Computed values

- Tl3Ga3SeS2Te3 (P1): HSE06+D3(BJ) average electron effective mass 0.20 m0